1. CaNiCu (Imma): r2SCAN meta-GGA interband ε2 at 0.5 eV 51, interband ε2 at 0.75 eV 72, interband ε2 at 1 eV 56, interband ε2 at 1.25 eV 33, interband ε2 at 1.5 eV 25, interband ε2 at 2 eV 15
2. Hf3Zr3TiN8 (R-3m): r2SCAN meta-GGA interband ε2 at 3 eV 6.7, interband ε2 at 5 eV 5.5
3. Sr2PdAu3As4 (P-4m2): r2SCAN meta-GGA interband ε2 at 3 eV 9.3, interband ε2 at 5 eV 7.1
4. Mg2RhSi2 (P4/mbm): r2SCAN meta-GGA interband ε2 at 3 eV 18, interband ε2 at 5 eV 9.4
5. D024 ZrPd3 (P63/mmc): r2SCAN meta-GGA interband ε2 at 3 eV 25, interband ε2 at 5 eV 10
6. Mg2ZrTa3N6 (C2/m): r2SCAN meta-GGA interband ε2 at 0.5 eV 11, interband ε2 at 0.75 eV 13, interband ε2 at 1 eV 34, interband ε2 at 1.25 eV 23, interband ε2 at 1.5 eV 19, interband ε2 at 2 eV 13
7. La4TiN5 (I4): r2SCAN meta-GGA interband ε2 at 0.5 eV 13, interband ε2 at 0.75 eV 4.0, interband ε2 at 1 eV 1.3, interband ε2 at 1.25 eV 1.9, interband ε2 at 1.5 eV 2.5, interband ε2 at 2 eV 2.6
8. Ta6RhSb (Pm-3): r2SCAN meta-GGA interband ε2 at 0.5 eV 78, interband ε2 at 0.75 eV 46, interband ε2 at 1 eV 39, interband ε2 at 1.25 eV 42, interband ε2 at 1.5 eV 41, interband ε2 at 2 eV 39
9. SrCu2In3 (P6/mmm): r2SCAN meta-GGA interband ε2 at 3 eV 10, interband ε2 at 5 eV 4.8
10. Hf3PdPt2Zn2Al (Amm2): r2SCAN meta-GGA interband ε2 at 3 eV 13, interband ε2 at 5 eV 10
11. TiPd15Sn4 (P4/mmm): r2SCAN meta-GGA interband ε2 at 0.5 eV 52, interband ε2 at 0.75 eV 48, interband ε2 at 1 eV 46, interband ε2 at 1.25 eV 51, interband ε2 at 1.5 eV 48, interband ε2 at 2 eV 36
12. PdAlSi (F-43m): r2SCAN meta-GGA interband ε2 at 3 eV 16, interband ε2 at 5 eV 6.8
13. Y2ZrPt2 (P4/mbm): r2SCAN meta-GGA interband ε2 at 3 eV 11, interband ε2 at 5 eV 9.5
14. Pd3AuAl4 (R3): r2SCAN meta-GGA interband ε2 at 0.5 eV 3.5, interband ε2 at 0.75 eV 18, interband ε2 at 1 eV 29, interband ε2 at 1.25 eV 30, interband ε2 at 1.5 eV 26, interband ε2 at 2 eV 16
15. Zr3Cu3O (Fd-3m): r2SCAN meta-GGA interband ε2 at 0.5 eV 92, interband ε2 at 0.75 eV 61, interband ε2 at 1 eV 43, interband ε2 at 1.25 eV 33, interband ε2 at 1.5 eV 23, interband ε2 at 2 eV 19
16. CaBi3O6 (R-3): r2SCAN meta-GGA interband ε2 at 0.5 eV 0.67, interband ε2 at 0.75 eV 0.87, interband ε2 at 1 eV 1.3, interband ε2 at 1.25 eV 1.6, interband ε2 at 1.5 eV 0.68, interband ε2 at 2 eV 1.1
17. BaPd2GaAl2 (Cmcm): r2SCAN meta-GGA interband ε2 at 3 eV 11, interband ε2 at 5 eV 6.1
18. LaMgPd5P2 (P4/mmm): r2SCAN meta-GGA interband ε2 at 0.5 eV 35, interband ε2 at 0.75 eV 28, interband ε2 at 1 eV 35, interband ε2 at 1.25 eV 39, interband ε2 at 1.5 eV 39, interband ε2 at 2 eV 18
19. ScHfMo4 (F-43m): r2SCAN meta-GGA interband ε2 at 0.5 eV 62, interband ε2 at 0.75 eV 53, interband ε2 at 1 eV 48, interband ε2 at 1.25 eV 41, interband ε2 at 1.5 eV 43, interband ε2 at 2 eV 38
20. CuAu6Sb (P4/mmm): r2SCAN meta-GGA interband ε2 at 3 eV 8.9, interband ε2 at 5 eV 5.8
21. AgSn2Se4 (I-4): r²SCAN+rVV10 interband ε2 at 0.5 eV 0.00, interband ε2 at 0.75 eV 0.00, interband ε2 at 1 eV 0.88, interband ε2 at 1.25 eV 3.1, interband ε2 at 1.5 eV 2.7, interband ε2 at 2 eV 3.6
22. ZrVAl (P4mm): r2SCAN meta-GGA interband ε2 at 0.5 eV 51, interband ε2 at 0.75 eV 52, interband ε2 at 1 eV 46, interband ε2 at 1.25 eV 33, interband ε2 at 1.5 eV 29, interband ε2 at 2 eV 25
23. La4Ag3In (R-3m): r2SCAN meta-GGA interband ε2 at 0.5 eV 75, interband ε2 at 0.75 eV 37, interband ε2 at 1 eV 28, interband ε2 at 1.25 eV 24, interband ε2 at 1.5 eV 19, interband ε2 at 2 eV 15
24. CoPt (Cmcm): r2SCAN meta-GGA interband ε2 at 3 eV 15, interband ε2 at 5 eV 5.6